DFT results

Sn<sub>2</sub>VSe<sub>5</sub>Te [P3m1] / r2SCAN+rVV10 / cell volume per atom: 25.3 A^3/atom
HfPt<sub>2</sub>Se<sub>4</sub>Te<sub>2</sub> [Cm] / rev-vdW-DF2 / cell volume per atom: 24.2 A^3/atom
FeCoPtMn<sub>5</sub> [Pmm2] / PET-OMat-S (machine-learned potential) / ΔH<sub>f</sub>: -0.07 eV atom⁻¹
MnIr<sub>2</sub>Al [P4/mmm] / HSE06 / net magnetization: 1.07 μ_B/atom
Ta<sub>4</sub>Nb<sub>3</sub>W [P4/mmm], ε_[100] = -1.6%, uniaxial / GGA-PBEsol / electronic density of states near the Fermi level (within about 0.2 eV): 1.228 states/eV per atom / strain energy per atom: 2.741 meV per atom / uniaxial normal stress (compression negative): -2.762 GPa
Rb<sub>2</sub>CdZnF<sub>6</sub> [Fm-3m] / HSE06 / calculated E<sub>g</sub>: 5.56 eV
FeCoNi3 [R3m], at 8 GPa / r²SCAN / unit-cell edge length a: 2.447 Å / cell length c: 30.19 Å / mass density: 9.251 g cm⁻³ / mean nearest-neighbor separation: 2.443 Å / min. Ni–1NN distance: 2.436 Å / maximum first-shell Ni–neighbour separation r<sub>max</sub>: 2.479 Å
CoNi<sub>8</sub>CuSn<sub>2</sub> [P3m1] / mBEEF / net magnetization: 0.36 μ_B/atom
RuAg<sub>7</sub> [I4/mmm] / GGA-PBEsol / incompressibility: 131 GPa
CuGaSnSe<sub>4</sub> [I-4], +2% equibiaxial strain in (001), other strain components zero / r²SCAN / strain energy per atom: 4.744 meV per atom / mean in-plane normal stress in the tension-positive convention: 1.512 GPa
MnSi<sub>6</sub> [Cmcm] / r²SCAN / cell volume per atom: 13.3 A^3/atom
C<sub>2</sub>H<sub>7</sub>N<sub>3</sub>O<sub>2</sub> [P-1], 1 GPa / HSE06+D3(BJ) / calculated E<sub>g</sub>^dir: 5.196 eV / harmonic mean of the directional hole effective masses: 3.269 m_0
Al<sub>4</sub>GaN<sub>4</sub>As [I-4m2], ε_[001] = +1.5%, uniaxial / MVS / index of refraction at 193 nm: 3.093 / k (193 nm): 1.669
Ta<sub>4</sub>VMn<sub>5</sub> [P4/mmm] / r2SCAN+rVV10 / cell volume per atom: 13.5 A^3/atom
Hf<sub>4</sub>BP<sub>3</sub> [Pm-3m], 1.5 GPa / GGA-PBEsol / cell volume per atom: 16.4 A^3/atom
Cu<sub>4</sub>AlGa<sub>2</sub>BS<sub>8</sub> [C2], -1.5% (001) biaxial strain / HSE06 / calculated E<sub>g</sub>: 2.85 eV